First-principles data

Q: What does DFT (r2SCAN) give for Hf5TaSi4 (space group P4/m)?
A: The maximum ρλ over the transport axes is 16.0 ×10⁻¹⁶ Ω m².

Task: estimate the DFT (r2SCAN) result for La2Rh3PdGa4 (space group P-4m2).
Answer: incompressibility 122 GPa

Q: What does DFT (r2SCAN) give for CuAu5 (space group P-62m)?
A: The mean net atomic charge of Cu from Bader analysis is 0.43 e and the mean net atomic charge of Au from Bader analysis is -0.09 e.

Q: What does r2SCAN+rVV10 shifted to the HSE06 gap give for Rb4HgAs2 (space group R-3m)?
A: The ordinary refractive index at 589 nm is 2.55 and the refractive index n_c at 589 nm is 3.66.

Q: What does DFT (r2SCAN) give for BiCd2PaO6 (space group R3)?
A: The E_above_hull is 71 meV/atom, the cohesive energy is 4.92 eV/atom, the crystallographic density D_x is 8.41 g/cm³ and the formation energy with SOC is -2.096 eV/atom.

Q: What does DFT (r2SCAN) give for ScFe3Ge2 (space group P63/mmc)?
A: The ε_2^inter(0.5 eV) is 56, the ε_2^inter(0.75 eV) is 39, the ε_2^inter(1 eV) is 28, the ε_2^inter(1.25 eV) is 28, the ε_2^inter(1.5 eV) is 24 and the ε_2^inter(2 eV) is 20.

Task: estimate the DFT (r2SCAN) result for NiSi3P4 (space group I-42m).
Answer: C11 183 GPa, C12 81.2 GPa, C13 82.2 GPa, C33 186 GPa, C44 87.9 GPa and C66 87.0 GPa

Q: What does r2SCAN + spin-orbit coupling give for Pt5In2S6 (space group P21/c)?
A: The valence-band spin splitting Δ_v is 0.00 meV, the valence-band spin-splitting strength α_v is 0.00 eV Å, the energy separation of the spin-split conduction bands is 0.00 meV and the conduction-band spin-splitting constant α is 0.00 eV Å.

Task: estimate the DFT (r2SCAN) result for KPdSn (space group C2/m).
Answer: Re(ε) at 633 nm -2.6 and dielectric loss factor ε″ at 633 nm wavelength 13

Q: What does r2SCAN+rVV10 give for Ba2MnGaS5 (space group Cmc21)?
A: The size of the Ga NMR quadrupolar coupling C_Q is 21.0 MHz and the highest nuclear quadrupole resonance frequency of gallium is 10.5 MHz.

Q: What does r2SCAN+rVV10 give for Y6FeTe2 (space group P-62m)?
A: The average Bader volume of Y is 21.0 Å3, the average Bader volume of Fe is 37.0 Å3 and the average Bader volume of Te is 39.7 Å3.

Q: What does DFT (r2SCAN) give for Li3InPu3S8 (space group R-3m)?
A: The volume per atom is 22 A^3/atom.

Task: estimate the DFT (r2SCAN) result for Ba3In2Al3 (space group P63/mmc).
Answer: ε_2^inter(0.5 eV) 38, ε_2^inter(0.75 eV) 38, ε_2^inter(1 eV) 27, ε_2^inter(1.25 eV) 25, ε_2^inter(1.5 eV) 21 and ε_2^inter(2 eV) 19

Q: What does DFT (r2SCAN) give for LaGaAl2 (space group Ama2)?
A: The C44 is 26.2 GPa, the C55 is 67.4 GPa and the C66 is 57.9 GPa.

Q: What does r2SCAN shifted to the HSE06 gap give for RbZn2In2F7 (space group R32)?
A: The calculated blueshift of the absorption onset from the bandgap is 0.80 eV, the direct absorption edge (α = 10 μm⁻¹) is 3.62 eV, the 589 nm absorption coefficient due to k-conserving transitions is 0.00 per μm and the theoretical maximum power conversion efficiency of a 0.5 μm thick solar cell from direct absorption is 3.5 %.

Q: What does r2SCAN+rVV10 give for RuBr2Cl2 (space group Cmmm)?
A: The ruthenium 4d occupation number per atom is 6.5, the occupied Ru 4d band centre relative to the VBM is -2.89 eV, the bromine 4p occupation number per atom is 5.1, the occupied Br 4p band centre relative to the VBM is -2.70 eV, the chlorine 3p occupation number per atom is 5.3 and the occupied Cl 3p band centre relative to the VBM is -2.36 eV.

Task: estimate the r2SCAN+rVV10 result for Sr3Au2Bi2 (space group C2/m).
Answer: ε_2^inter(3 eV) 8.1 and ε_2^inter(5 eV) 5.9

Q: What does DFT (r2SCAN) give for Li2CdO2 (space group P-3m1)?
A: The mean net atomic charge of Li from Bader analysis is 0.88 e, the mean net atomic charge of Cd from Bader analysis is 1.18 e and the mean net atomic charge of O from Bader analysis is -1.47 e.

Task: estimate the DFT (r2SCAN) result for Zr2Ru5SiB2 (space group P4/mbm).
Answer: mean imaginary part of the interband dielectric function from 800 to 2500 nm 20

Q: What does DFT (r2SCAN) give for MgAg5Au6 (space group Cmmm)?
A: The average Bader volume of Mg is 5.7 Å3, the average Bader volume of Ag is 16.2 Å3 and the average Bader volume of Au is 20.2 Å3.

Q: What does DFT (r2SCAN) give for Sr6N3ClF2 (space group P-3m1)?
A: The electron density-of-states effective mass is 0.43 mₑ, the conduction band effective density of states N_c at 300 K is 7e+18 per cm³, the gap to the next-higher conduction band is 0.38 eV, the m_h is 9.1 mₑ, the hole DOS effective mass is 18 mₑ and the N_v at 300 K is 2e+21 per cm³.

Task: estimate the DFT (r2SCAN) result for zinc molybdate (ZnMoO4) (space group P21/c).
Answer: average electron effective mass 2.50 mₑ

Q: What does r2SCAN+rVV10 give for Y6Bi3Sb2Te (space group C2/m)?
A: The unscreened intraband plasma energy is 3.03 eV, the minimum principal-axis bare plasma energy ħω_p,min is 2.94 eV, the first (lowest) plasmon energy is 0.74 eV, the width of the transparent window on the high-energy side of the plasmon is 0.05 eV, the α_s (opaque sample) is 62 % and the daylight transmittance of a 10 nm film is 34 %.

Task: estimate the DFT (r2SCAN) result for SrAg2PbF8 (space group Pmmm).
Answer: volume per atom 15 A^3/atom